First-principles data

Measurements on GeO2 (P42/mnm) find an optical gap of 5.35 eV (rutile, direct-allowed transition).
Q: What does HSE06@PBE give for rutile GeO2 [P42/mnm]?
A: The computed band gap is 3.2 eV.

Task: estimate the WC result for InScO3 [R-3c].
Answer: computed band gap 1.8 eV

Q: What does LAK give for CeZrNi4 [F-43m] (under uniaxial strain of +2% in the [111] direction)?
A: The computed band gap is 0.0 eV.

In the lab, unstrained ZnTe (sphalerite, F-43m) shows a band gap of 2.25 eV (at Γ).
Task: estimate the GW (G0W0 from PBE) result for zinc blende ZnTe (+0.75% biaxial strain parallel to (001)).
Answer: computed band gap 1.9 eV